Calculated properties

rev-vdW-DF2 gives the reaction cyclo[CH2CH2CH2CHCHCH]* → chd* + H* on Si-terminated tetragonal WSi2(112) (chd: 1,3-cyclohexadiene) (remark: the barrier may be too low, as DFT didn't follow the whole path) a length of the breaking C-H bond in the transition state of 1.82 Å, an imaginary frequency of the transition state (magnitude, rigid slab) of 370 cm^-1, a Q_ads^TS (Bader, net) of -0.86 e and a zero-point energy correction to the forward activation energy of -0.17 eV. DD-RSH-CAM gives an interstitial Mo atom in tausonite (SrTiO3) (remark: a lower state may be missing; less sure for a partly filled d or f shell; this method missed its lab check) an E(4+/5+) - E_VBM of 2.37 eV, an E_CBM - E(4+/5+) of 1.90 eV, an E(2+/4+) - E_VBM of 2.99 eV, an E_CBM - E(2+/4+) of 1.28 eV, an E(1+/2+) - E_VBM of 3.52 eV and an E_CBM - E(1+/2+) of 0.75 eV. r2SCAN+rVV10 predicts that an interstitial As atom in gamma-InSe has a closest arsenic–selenium distance, charge state +1 of 2.47 Å, a closest arsenic–indium distance, charge state 0 of 2.54 Å and a closest arsenic–indium distance, charge state -1 of 2.52 Å. LAK on r2SCAN geometries predicts that an O atom (bonded to 2 In, 1 Ga and 1 Zn; 2.99 Å from the defect) at an O vacancy holding one H (charge +1; as H on metal; the missing O was bonded to 3 In and 1 Ga; nearest metals Ga at 1.8 Å, In at 2.4 Å, In at 2.5 Å, In at 2.5 Å and Ga at 3.6 Å) in a-InGaZnO (In:Ga:Zn = 2:1:2) (remark: such values missed their lab check; a learned potential made the glass) has a ¹⁷O quadrupole coupling constant (C_Q) of -3.35 MHz. DFT-LDA gives wurtzite AlN with Sb on 16.7% of the cation sites (stress-free, one quasi-random Al40Sb8N48 cell) (remark: the gap is narrow, which makes responses unsure) a basal-plane static dielectric constant at fixed strain of 16.24 and a static dielectric constant along c at fixed strain of 20.45. RPBE//rev-vdW-DF2 gives H2 adsorbed on Mo(110) precovered with 2.3 PhEt per nm² (1.75 nm² cell, PhEt: ethylbenzene) (remark: the same calculation in rev-vdW-DF2 missed its lab check on clean surfaces; it may split as it lands; the clean surface's cell may differ in width) a change in E_ads with respect to the pristine surface (positive = less strongly bound) of 0.01 eV. rev-vdW-DF2 predicts that atomic C adsorbed on Si-terminated CoSi2(111) precovered with 16.1 Si per nm² (1.12 nm² cell) (remark: the surface itself rearranges) has a closest C(ads)–Si(surf) contact of 1.88 Å. r2SCAN with semicore states gives an In atom (bonded to 5 O at 2.01 to 2.21 Å) in InGaZnO4 (amorphous, low density, 5.24 g/cm³) (defect-free, quenched sample 2) (remark: such values missed their lab check, which had only other elements; a learned potential made the glass) a quadrupole coupling constant C_Q of ¹¹⁵In of -375 MHz. r2SCAN meta-GGA gives an O atom (bonded to 1 In and 2 Ga; 2.68 Å from the defect) at an O vacancy (charge +2; the missing O was bonded to 1 In and 2 Ga; nearest metals Ga at 2.1 Å, Ga at 2.3 Å, Ga at 2.5 Å, In at 2.9 Å and Ga at 2.9 Å) in amorphous In-Ga-Zn oxide (In:Ga:Zn = 1:4:1) (remark: such values missed their lab check; a learned potential made the glass) a ¹⁷O quadrupole coupling constant (C_Q) of 5.71 MHz and a η_Q of 0.42. r2SCAN+rVV10 predicts that TiBr4 adsorbed on bare Ir(111) (coverage 0.98 per nm², intact) has a deformation energy of the surface of 0.27 eV, an adsorbate preparation energy of 2.98 eV, an interaction energy of the strained adsorbate and surface in the distortion/interaction analysis of -6.11 eV, an E_c^nl contribution to E_ads of -0.94 eV, a ΔZPVE upon adsorption of 0.01 eV and a highest harmonic wavenumber of the adsorbate of 330 cm^-1. r2SCAN+rVV10 predicts that Pbcn-Hf0.5Zr0.5O2 containing 12.5 at.% La (cation basis) and 6.25 at.% F (anion basis) (stress-free, one quasi-random Hf14Zr14La4O60F4 cell) (remark: not checked against measurements) has an energy difference from the polar Pca2_1 phase, E − E(Pca2_1) of 51.4 meV per formula unit. r2SCAN meta-GGA gives a substitutional Se dopant in Ge (net spin 0 μB at charge +2 and 1 μB at charge +1) a mass-weighted atomic displacement between the relaxed +2 and +1 charge states of 0.62 amu^½ Å and a max. atomic displacement, +2/+1 of 0.01 Å. r2SCAN meta-GGA predicts that an O atom (bonded to 1 In and 2 Ga; 3.85 Å from the defect) at interstitial H (charge -1; as a hydroxyl; nearest metals In at 2.4 Å, In at 2.5 Å, Ga at 2.8 Å, In at 2.9 Å and In at 3.0 Å) in amorphous In-Ga mixed oxide with a molar In-to-Ga ratio of 1:1 (remark: not checked against measurements; a learned potential made the glass; it may ionize in a larger cell; metals trap two of the electrons, and in HSE06 such forms are almost never as stable as charge +1; includes a lasting rearrangement of the glass; without the cell's charged background, about 0.2 eV higher per unit of positive charge; with the core hole its sign may differ) has an O 1s binding energy shift in the initial-state approximation, relative to the O mean in the pristine film of 0.01 eV and an initial-state ΔBE(O 1s) vs. the same atom without the defect of -0.14 eV. CCSD(T)//PBE0-D3(BJ) predicts that the gas-phase reaction PH3 + NH3 → PH2(NH2) + H2 (remark: not checked against measurements) has a ΔrH(298 K) of 41.0 kJ/mol. CCSD(T)//PBE0-D3(BJ) predicts that the gas-phase reaction Ti(CH3)Cl3 → TiCl3 + CH3 has a heat of reaction, ΔH, at 298 K of 226.5 kJ/mol. DFT-LDA predicts that Lu-doped wurtzite AlN with Lu on 16.7% of cation sites (stress-free, one quasi-random Al40Lu8N48 cell) (remark: the same calculation in r2SCAN+rVV10 missed its lab check) has an electromechanical coupling coefficient k_t² of 12.9 %. r2SCAN+rVV10//rev-vdW-DF2 predicts that the TiSi2(131) surface step CH2NH2(ad) → CH2NH(ad) + H(ad) (Strukturbericht C54, Si/Ti-terminated, cell edges a < b < c) (remark: not checked against measurements) has a ΔE_rxn (species adsorbed separately) of -0.08 eV. detailed balance with unit sticking on optB88-vdW//rev-vdW-DF2 gives cyclo-[C(C(CH2)(CH3))CHCHC(CH3)CHCH] on Ru(10-15) (remark: the same calculation in rev-vdW-DF2 missed its lab check on binding energies) a log10 k_des(200 °C) in s⁻¹ of -20.9, a log10 k_des(300 °C) in s⁻¹ of -13.8 and a log10 k_des(400 °C) in s⁻¹ of -8.8. harmonic transition-state theory on RPBE//rev-vdW-DF2 gives the loss of one ligand from Al(N(CH3)2)3* to form Al(N(CH3)2)2* and N(CH3)2* on aluminum/cobalt-terminated CoAl(110) (remark: the program warned about an electronic state; the barrier may be far too high, as the path may not begin at the reactant's lowest pose) a log₁₀ of the forward rate constant k_f (s⁻¹) at 200 °C of 5.1, a log₁₀ of the forward rate constant k_f (s⁻¹) at 300 °C of 6.3, a log₁₀ of the forward rate constant k_f (s⁻¹) at 400 °C of 7.1, a log10 of the reverse rate constant in s⁻¹ at 300 °C, per site at unit coverages of 6.7 and a log10 of the reactive uptake coefficient per gas-surface collision at T = 300 °C of -7.2. transition-state theory on optB88-vdW//r2SCAN+rVV10 gives tricarbonyl(trimethylenemethane)ruthenium adsorbed on bare NiSi(010) surface, indexed in Pnma with b as the shortest axis (1.13 nm² cell) (remark: not checked against measurements; a lower, reacted state exists; the adsorbed molecule has a nearly broken bond; the slab has a lower form) an Arrhenius activation energy of molecular desorption at 250 °C of 1.55 eV, a lg(k_des/s⁻¹), molecular desorption, T = 150 °C of 1.0, a lg(k_des/s⁻¹), molecular desorption, T = 250 °C of 4.6, a lg(k_des/s⁻¹), molecular desorption, T = 350 °C of 7.0 and a lg(k_des/s⁻¹), molecular desorption, T = 450 °C of 8.7. ωB97M-V/SMD//B3LYP-D4 gives the aqueous cleavage of the Ge-O bond of Ge(OH)3-OGe(OH)3 (a cluster model of GeO2) by H2O2 (keeping its O-O bond) (3 further explicit waters, etchant at 1 mol/L, associative path) (remark: this method missed its lab check; in ωB97M-V/SMD it lies below a neighboring minimum, so is no barrier from that side) a first transition-state free energy with respect to infinitely separated reactants (germanium–oxygen bond formation and hydrogen transfer, 25 °C) of 41.7 kJ/mol and a Gibbs free energy change from the isolated reactants to the second transition state (hydrogen transfer) at 25 °C of 45.7 kJ/mol. HSE06 on r2SCAN geometries gives an O atom (bonded to 3 In and 1 Zn at 1.98 to 2.27 Å) in a-InGaZnO (In:Ga:Zn = 1:2:1) (defect-free, quenched sample 1) (remark: such values missed their lab check; a learned potential made the glass) a ¹⁷O quadrupole coupling constant (C_Q) of -1.51 MHz. CCSD(T)//ωB97X-D3(BJ) predicts that the gas-phase dissociative electron attachment e⁻ + ReO2(OMe) → ReO2⁻ + OCH3 (remark: not checked against measurements; some of this molecule's thresholds have a large triples correction) has a 0 K thermochemical threshold energy of 2.42 eV. PBEsol ΔSCF on r2SCAN+rVV10 geometries gives an F atom (in C4F5; bonded to C; one of 4 alike) of reacted hexafluorobutadiene (split into C4F5 (on Ti) and F (on Ti)) on clean (100)-oriented TiN surface (coverage 0.86 per nm²) (remark: its lab check passed, but had no case like this; other products may be lower; the hole is probably overscreened in this small cell; a charge-transfer final state, so the main line may lie higher) a binding energy of the F 1s photoemission line (zero at the Fermi level, calibrated using one measured line) of 688.52 eV.